At the r2SCAN+rVV10 level, BiPdTh (P-62m, #189) shows a magnetic moment per atom of 0.00 μ_B/atom.
At the r2SCAN level, Ba2CeO6Ti (C2/m, #12) shows a formation energy per atom of -3.41 eV atom⁻¹.
At the r2SCAN level, CsO6TeV (P41, #76) shows a high-frequency dielectric constant ε∞ of 4.83, a frequency of the lowest-lying optical mode of 50 cm-1, a highest Γ-point phonon frequency including LO–TO splitting of 912 cm-1, a maximum refractive index n over all polarization directions of 2.22 and a maximum principal value of the vanadium Born effective charge tensor of 8.07 e.
At the r2SCAN level, Al2MgNi (Cmcm, #63) shows a density ρ of 3.66 g/cm³, a decomposition energy ΔEd (compound minus competing phases) of 39 meV/atom, a cohesion energy of 3.76 eV atom⁻¹ and a DOS at the Fermi level of 0.33 per eV per atom.